Calculated properties

| crystal | space group | case | theory | remark | result |
|---|---|---|---|---|---|
| AlN(0001) with 3/4 ML OH and 1/4 ML H₂O on the Al top layer | - | recoil ejection of Al(OH) from the surface, recoil group: whole Al(OH), direction: outward normal, Al-N bonds to surface: 3, depth of group's Al below highest atom: 2.28 Å, cell: 1.00 nm², temperature: 0 K | HSE06 on r2SCAN geometries | not checked against measurements | frozen-atom removal energy (to take neutral Al(OH) far away with every atom frozen) 9.66 eV |
| Al on W's site in amorphous W39Si23N38 | - | mean over sites | PBEsol on r2SCAN geometries | not checked against measurements; a learned potential made the glass; some hops don't start from their lowest state; sites were chosen for an easy hop of the host's atom | binding energy to a neighbouring W vacancy (positive if they attract) 0.14 eV; activation energy of the vacancy hop relative to W's own (barrier difference less binding) -1.18 eV |
| reaction Ir(acac)3* → Ir(CH₃C(O)CC(CH₃)O)(acac)2* + H* on Ir(211) precovered with 5.5 H per nm² | - | 1.82 nm² cell, acac: acetylacetonate | harmonic transition-state theory on rev-vdW-DF2 | this method missed its lab check on clean surfaces' barriers; any barrier to entering the layer is left out; may be too fast, as any rise to the separated fragments isn't counted | log10 of the reaction probability per collision from the gas (300 °C, if the layer doesn't block it) 0.0 |
| B_Si near the nitrided SiO₂/4H-SiC(112̄0) interface | - | Δz = 1.9 Å into 4H-SiC from interface 1 | DFT-r2SCAN | one site in one model; the same calculation in HSE06 missed its lab check | transition level above valence band of 4H-SiC (0/-1) 0.40 eV |
| amorphous mixed oxide of indium, gallium and zinc in the atomic proportions 10:1:1 | - | In atom (bonded to 5 O; to 6 O without the defect; 2.25 Å from the defect) at an O vacancy with one H 2.5 Å away (charge -1; as H on metal; the missing O was bonded to 2 In and 1 Ga; the metals nearest to the vacant site are In at 1.4 Å, Ga at 1.6 Å, In at 2.2 Å, In at 3.2 Å and In at 3.5 Å) | LAK on r2SCAN geometries | such values missed their lab check, which had only other elements; a learned potential made the glass; metals trap two of the electrons, and in HSE06 such forms are almost never as stable as charge +1 | quadrupole coupling C_Q of ¹¹⁵In 189 MHz |
| α-cristobalite SiO2(101) with 4.9 single silanols per nm² | - | B atom (in C4H10BO2; bonded to 2 O, and to O of the surface) of the adsorbed product of the step O-H* + B(OEt)3 → O-B(OEt)2* + EtOH, coverage 0.61 per nm² | r2SCAN ΔSCF on r2SCAN+rVV10 geometries | its lab check passed, but had no case like this; the product may have lower forms | core-level B 1s binding energy (from the vacuum level of the adsorbate-free surface, calibrated to one measured line) 198.28 eV |
| outward P diffusion step at the Ti₅Si₃(0001) surface terminated by Si and Ti | - | 2.1 P/nm², most stable site at 2.15–4.3 Å depth → most stable site at depth ≤ 2.15 Å | r2SCAN+rVV10 + harmonic transition-state theory on rescaled rev-vdW-DF2 geometries and vibrations | not checked against measurements; the slab may have a lower magnetic state | log10 of the rate constant in s⁻¹ (200 °C) -25.5; log10 of the rate constant in s⁻¹ (300 °C) -18.7; log10 of the rate constant in s⁻¹ (400 °C) -14.0 |
| CH3C(CH2)CH3 adsorbed on Al/Ru-terminated RuAl(110) | - | - | optB88-vdW//rev-vdW-DF2 | the same calculation in rev-vdW-DF2 missed its lab check | adsorption energy (negative if bound) -1.20 eV; formation energy (against CH4(g) and H2(g)) 2.07 eV |
| m-zirconium(IV) oxide | - | interstitial nitrogen atom (Nᵢ), total magnetic moment 1 μB for q = 0 and 0 μB for q = -1, metastable configuration at q = 0 | DFT-r2SCAN | one charge is never the lowest (negative U); such values missed their lab check | relaxation energy (charge 0, from the geometry of charge -1) 1.31 eV; Huang Rhys factor (charge 0, from the geometry of charge -1) 39; effective phonon energy (charge 0, along the 0/-1 configuration coordinate) 29 meV; relaxation energy (charge -1, from the geometry of charge 0) 1.39 eV; Huang Rhys factor (charge -1, from the geometry of charge 0) 34; effective phonon energy (charge -1, along the 0/-1 configuration coordinate) 37 meV |
| GaAlAs₂ (P-4m2) at a substitutional S doping level of 1.4×10²¹/cm³ (6.25% of As positions) | - | ordered alloy, neutral dopants in a periodic supercell, undoped r2SCAN lattice parameters, without SOC | HSE06 on r2SCAN geometries | not checked against measurements; the sampled k-points may miss some valleys | Fermi level above the conduction band edge 0.482 eV |
| amorphous mixed oxide of indium, gallium and zinc in the atomic proportions 4:1:1 | - | O atom (bonded to 3 In; 3.69 Å from the defect) at an O vacancy with one H 4.1 Å away (charge -1; as H on metal; the missing O was bonded to 3 In and 1 Ga; the metals nearest to the vacant site are In at 1.6 Å, In at 1.7 Å, In at 2.5 Å, In at 3.3 Å and In at 3.4 Å) | LAK on r2SCAN geometries | such values missed their lab check; a learned potential made the glass; it may ionize in a larger cell; metals trap two of the electrons, and in HSE06 such forms are almost never as stable as charge +1 | quadrupole coupling C_Q of ¹⁷O 5.31 MHz |
| non-crystalline Ga₂O₃ | - | O atom (bonded to 3 Ga; 2.69 Å from the defect) at an O vacancy (charge +2; the missing O was bonded to 4 Ga; nearest metals Ga at 2.1 Å, Ga at 2.2 Å, Ga at 2.3 Å, Ga at 2.5 Å and Ga at 3.4 Å) | HSE06 on r2SCAN geometries | such values missed their lab check; a learned potential made the glass | quadrupole coupling C_Q of ¹⁷O 4.91 MHz |
| diamond cubic Si | Fd-3m | Zn on Si's site next to interstitial Ni, charge 0, spin 1, about C3v symmetry, nucleus: Ni with 1 Zn at 2.30 Å and 6 Si at 2.48 to 2.59 Å, part of the defect and with the most spin | DFT-HSE06 | the ground state is unsure | net spin on the atom (in its Voronoi cell) 0.867 electrons; net s spin on the atom (in its PAW sphere) -0.001 electrons; net p spin on the atom (in its PAW sphere) 0.007 electrons; net d spin on the atom (in its PAW sphere) 0.865 electrons |
| beta-trisilicon tetranitride | - | defect pair of an interstitial oxygen atom and an interstitial oxygen atom (Oᵢ–Oᵢ), net magnetization 1 μB (q = -1), 0 μB (q = -2) | HISS | - | mass-weighted displacement ΔQ between the charge states (-1/-2) 3.05 amu^½ Å; largest displacement of an atom between the charge states (-1/-2) 0.45 Å |
| amorphous In-Ga-Zn oxide (In:Ga:Zn = 2:1:3) | - | O atom (bonded to 1 In and 3 Zn at 1.95 to 2.24 Å), defect-free, quenched sample 7 | r2SCAN with semicore states | such values missed their lab check; a learned potential made the glass | quadrupole coupling C_Q of ¹⁷O -1.98 MHz |
| amorphous In-Ga-Zn oxide (In:Ga:Zn = 1:4:1) | - | O atom (bonded to 1 Ga and 2 Zn; 3.75 Å from the defect) at an O vacancy (charge +2; the missing O was bonded to 2 Ga and 1 Zn; nearest metals Zn at 2.0 Å, Ga at 2.4 Å, Ga at 3.0 Å, Zn at 3.5 Å and In at 3.6 Å) | HSE06 on r2SCAN geometries | such values missed their lab check; a learned potential made the glass | quadrupole coupling C_Q of ¹⁷O 4.69 MHz |
| GeSi3 | P-4m2 | Ce on Si's site, an ordered alloy, on the 2g site with 2 Si + 2 Ge neighbours at a mean 2.38 Å | DFT-r2SCAN | this charge state isn't settled; may be far off, from a poor partition | Bader charge of the Ce atom (defect charge 0) 1.39 e |
| baddeleyite-type hafnium(IV) oxide | - | defect pair of carbon on the oxygen site and sulfur on the oxygen site (CO–SO), charge -1, spin 1/2, on the O site with 4 Hf at a mean 2.20 Å and the O site with 3 Hf at a mean 2.08 Å, about C1 symmetry, nucleus: O with 3 Hf at 2.02 to 2.18 Å, 4.25 Å from the atom with the most spin | DFT-HSE06 | this charge is never the stable one | principal ¹⁷O hyperfine value (smallest in size) -3.55 MHz; principal ¹⁷O hyperfine value (middle in size) -3.60 MHz; principal ¹⁷O hyperfine value (largest in size) -9.30 MHz; core-polarization part of the isotropic ¹⁷O hyperfine coupling 1.44 MHz |
| Hf(HCl)(NH₂)Cl adsorbed on the Hf/N-terminated HfN(100) surface | - | - | rev-vdW-DF2 | some starts fell apart, so it may be short-lived | Hf-N bond length within the adsorbate 2.17 Å; N-H bond length within the adsorbate 1.03 Å |
| a-In-Zn-O (cation ratio In:Zn = 1:2) | - | O atom (bonded to 4 Zn; 3.15 Å from the defect) at an O vacancy (charge 0; the missing O was bonded to 1 In and 3 Zn; nearest metals Zn at 1.7 Å, In at 2.4 Å, Zn at 2.4 Å, Zn at 2.7 Å and Zn at 3.0 Å) | DFT-r2SCAN | not checked against measurements; a learned potential made the glass; with the core hole its sign may differ | initial-state O 1s binding-energy shift (relative to its element's mean in the defect-free film) 0.28 eV; initial-state O 1s binding-energy shift (relative to the same atom without the defect) 0.07 eV |
| a-In-Zn-O (cation ratio In:Zn = 2:1) | - | O atom (bonded to 3 In and 1 Zn; to 2 In and 1 Zn without the defect; 2.67 Å from the defect) at interstitial H (charge -1; as H on metal; nearest metals In at 2.0 Å, In at 2.1 Å, In at 2.8 Å, In at 3.0 Å and Zn at 3.0 Å) | LAK on r2SCAN geometries | such values missed their lab check; a learned potential made the glass; usually not the lowest form at this charge; includes a lasting rearrangement of the glass | quadrupole coupling C_Q of ¹⁷O -3.25 MHz |
| second transition state in the aqueous cleavage of the Ge-O bond of Ge(GeH3)(OH)2-OGeH3 (a cluster model of germanium's native oxide) by HF | - | 3 further explicit waters, etchant at 1 mol/L, associative path; at this point: 2 H transfers | ωB97M-V/SMD//B3LYP-D4 | - | Ge-O Wiberg bond order (bond to the leaving group) 0.70; intrinsic atomic orbital charge on the central Ge 1.36 e; intrinsic atomic orbital charge on the leaving O -0.91 e |
| amorphous InGaZnO4 of low density (5.24 g/cm³) | - | O atom (bonded to 1 In, 1 Ga and 1 Zn; 2.80 Å from the defect) at an O vacancy holding one H (charge -1; as H on metal; the missing O was bonded to 1 In, 1 Ga and 1 Zn; nearest metals Ga at 1.5 Å, Zn at 1.7 Å, In at 2.3 Å, Zn at 3.0 Å and Zn at 3.3 Å) | LAK on r2SCAN geometries | such values missed their lab check; a learned potential made the glass; it may ionize in a larger cell; metals trap two of the electrons, and in HSE06 such forms are almost never as stable as charge +1 | quadrupole coupling C_Q of ¹⁷O -2.68 MHz |
| wurtzite GaN | P63mc | interstitial Au, charge +2, spin 1/2, about Cs symmetry, nucleus: Ga with 4 N at 1.95 to 1.98 Å, 2.75 Å from the atom with the most spin | PBEsol on HSE06 geometries | - | net spin on the atom (in its Voronoi cell) 0.001 electrons |
| hydrogenated a-C containing 36 atom % H (C₉₆H₅₄ supercell) | - | reaction C-C + HBr → C-Br + H-C of one molecule with one C-C bond, one typical site, d(C–C) = 1.58 Å, attacked C bound to 2 H + 2 C, leaving C to 1 H + 3 C, ∠(attacked–leaving–neighbor) = 101°, 106°, 113° | r2SCAN+rVV10 | this method missed its lab check on reaction energies; the glass is a bond-switching model | free energy of reaction (each gas at 1 bar, 25 °C) 0.51 eV; free energy of reaction (each gas at 1 bar, 400 °C) 1.11 eV; free energy of reaction (each gas at 1 bar, 900 °C) 1.89 eV |
| V_OH defect (one H inside an O vacancy) in a-Al-Sn-Zn-O with Al:Sn:Zn = 1:2:4 | - | Fermi level at Ec, μ referenced to ½E[O₂] and ½E[H₂] | DD-PBE0 | a learned potential made the glass; not checked against measurements | standard deviation over sites of the formation energy (charge +1) 0.19 eV |
| oxygen vacancy in amorphous mixed In–La oxide, metal ratio In:La = 5:1 | - | O site with 3 In + 1 La neighbours, averaged over 7 sites, EF = CBM, ½O₂ reference | DFT-HSE06 | a learned potential made the glass; not checked against measurements | formation energy (charge +2) 3.04 eV |
| the gas-phase oxidative addition Pt(CH3)2(CO)2 + H2O → PtH(CH3)2(OH)(CO)2 | - | - | CCSD(T)//ωB97X-D3(BJ) | the same calculation in ωB97M-V missed its lab check on transition metals' reaction enthalpies; the path may end in a higher isomer of the product | reaction enthalpy at 298 K 126.2 kJ/mol |
| layered hexagonal (held flat) AlN with Mg on 25% of the cation sites and Zr on 25% of the cation sites, with the dopants filling adjacent basal planes in turn | - | Al₂₄Mg₁₂Zr₁₂N₄₈ periodic cell, no epitaxial constraint, relaxed lattice | r2SCAN+rVV10 | not checked against measurements | energy relative to the wurtzite phase 22.7 meV per formula unit |
| WSi₂–TaN–WSi₂ sandwich (electrodes: C11b (110), interlayer: N-terminated NaCl-structure (111), 7 atomic planes) | - | films in order from the bottom, supercell of 3/7/3 surface cells, strained ≤ 3.4% to match, close-packed rows of each film at 19° then 19° to those of the film below | DFT-r2SCAN | an idealized interface; a layer is distorted or partly rebuilt | net Bader charge per area of the upper WSi2 8.0 e/nm² |
| F_O defect in a-Ga-Zn-O (Ga/Zn = 5/1) | - | site mean | HSE06 (relaxed in HSE06) + transition-state theory with r2SCAN prefactors | a learned potential made the glass; not checked against measurements; a lower hop is often missed; one hop doesn't show how mobile it is | log10 of the lowest-barrier hop's rate per second (charge +1, F moves to another place, at 100 °C) -4.1; log10 of the lowest-barrier hop's rate per second (charge +1, F moves to another place, at 250 °C) 0.8; log10 of the lowest-barrier hop's rate per second (charge +1, F moves to another place, at 400 °C) 3.6 |
| a-In-Ga-O (cation ratio In:Ga = 1:2) | - | O atom (bonded to 2 In and 1 Ga at 1.84 to 2.17 Å), non-defective cell, melt-quench realization 5 | r2SCAN with semicore states | such values missed their lab check; a learned potential made the glass | quadrupole coupling C_Q of ¹⁷O 5.06 MHz |